Computed values

- LiCuGe3Te4 (R3m): r2SCAN+D4 net magnetization 0.00 μB per atom
- TlHfO₂F (Pnma): r2SCAN+rVV10 calculated electronic band gap 2.11 eV
- full-Heusler Li₂CaSn: HSE06 hybrid DFT calculated minimum direct band gap 0.26 eV, ρ_calc 3.46 g/cc, ΔE vs. competing phases -55 meV atom⁻¹
- LiBaP (P6₃/mmc): LAK atomic volume 26.1 Å^3/atom
- NaCaRe₃O₁₂ (P6₃/m): HSE06 hybrid DFT atomic volume 16.7 Å^3/atom
- SrSiOS₂ (P2₁/c): r2SCAN meta-GGA net magnetization 0.00 μB per atom
- RbTaF₆ (P6₃/mmc): r2SCAN meta-GGA atomic volume 26.1 Å^3/atom
- SmBi₃ (Pm3̄m): r2SCAN+rVV10 atomic volume 30.0 Å^3/atom
- Ta3NbGa2C2 (P3m1): r2SCAN meta-GGA ΔE vs. competing phases 6 meV atom⁻¹
- CsMo₃Se₃ (P6₃/m): HSE06 hybrid DFT calculated electronic band gap 0.00 eV
- CsNbTeO6 (Imma): r2SCAN meta-GGA atomic volume 15.3 Å^3/atom
- Rb₂PuO₄ (I4/mmm): r2SCAN meta-GGA net magnetization 0.00 μB per atom
- NaMgN (Pbcm): r2SCAN meta-GGA ρ_calc 2.50 g/cc, ΔE vs. competing phases 75 meV atom⁻¹, atomization energy per atom 2.99 eV atom⁻¹
- Na₂PtTe (Cmcm): rev-vdW-DF2 ΔEf -0.57 eV atom⁻¹
- HTT La₂NiO₄: PBE+U ΔEf -2.93 eV atom⁻¹
- Y2CrH6 (Fm-3m): GGA-PBE ΔEf -0.50 eV atom⁻¹